Computed values

[HSE06+D3] MgSnO2 (#107): cell parameter a = 3.799 Å, cell parameter along the c axis = 9.232 Å, volumetric mass density = 4.363 g/cc, average nearest-neighbor distance = 2.047 Å, minimum distance from O to its nearest neighbors = 2.014 Å, d_max from O to its first coordination shell = 2.149 Å
[PBEsol+DMFT] V2Sn3S7Se3 (#156): largest long-lived d-shell local moment in the paramagnetic state = 1.158 μ_B, maximum short-time (τ = 0) d-shell moment = 2.028 μ_B, effective mass enhancement = 2.059
[MACE-MPA-0 (machine-learned potential)] ScNbRuFe (#216): wavenumber of the lowest-lying optical phonon at the Brillouin zone centre (negative if imaginary) = 162.2 cm^-1
[DFT (r2SCAN)] In2SnGeS4 (#10): Debye temperature derived from elastic moduli = 264.5 K
[SOGGA] In4P3Bi (Amm2), on the lattice of In4As3Bi: wavenumber of the lowest-lying optical phonon at the Brillouin zone centre (negative if imaginary) = 21.38 cm^-1
[DFT (r2SCAN)] SrYScTe4 (#10), ε_biax = +0.8% in the (001) plane: wavenumber of the lowest-lying optical phonon at the Brillouin zone centre (negative if imaginary) = 49.31 cm^-1
[DFT (LDA)] Sr2SnI6 (#12) (remark: without LO-TO splitting): highest Γ-point phonon frequency = 153 cm^-1
[DFT (PBEsol)] ZrTaSi2 (Pmc21): K0 = 181 GPa
[DFT (PBEsol)] Ga3AlP2Sb2 (#35): wavenumber of the lowest-lying optical phonon at the Brillouin zone centre (negative if imaginary) = 59.15 cm^-1
[MACE-MPA-0 (machine-learned potential)] NiPt3Si8 (#221): wavenumber of the lowest-lying optical phonon at the Brillouin zone centre (negative if imaginary) = 38.62 cm^-1
[PET-MAD-S 1.6 (machine-learned potential)] ZrNb2W3 (#123), at the lattice parameters of MoNb2W3 (remark: without LO-TO splitting): highest Γ-point phonon frequency = 236 cm^-1
[DFT (PBEsol)] Ga4AlP5 (I-4m2): ΔHf = -0.44 eV atom⁻¹
[MACE-MPA-0 (machine-learned potential)] EuCa2Zn2 (#65): Hill shear modulus = 13.74 GPa, isotropic Young's modulus in the Voigt–Reuss–Hill (VRH) scheme = 35.18 GPa, VRH Poisson's ratio = 0.280, longitudinal sound velocity vl (polycrystalline) = 3.343 km/s, shear sound speed (polycrystalline) = 1.849 km/s, Debye temperature derived from elastic moduli = 197.4 K
[rVV10] HfNbInC (P-3m1): ΔHf = -0.54 eV atom⁻¹
[DFT (PBEsol)] Co3NiCu2Sn2 (#69): volumetric mass density = 9.842 g/cc, average nearest-neighbor distance = 2.584 Å, cell parameter a = 7.060 Å, unit cell dimension b = 7.547 Å, cell parameter along the c axis = 7.600 Å, mean interatomic distance between nickel and its 12 nearest neighbouring atoms = 2.618 Å
[B1WC] Sr2AgAs (#166), at the lattice parameters of Sr2AgP: theoretical VBM–CBM gap = 0.91 eV